Calculated properties

Pb3ZnSTe3 (Amm2); GGA-PBEsol (remark: doubtful); directionally averaged hole effective mass (harmonic mean): 0.279 m0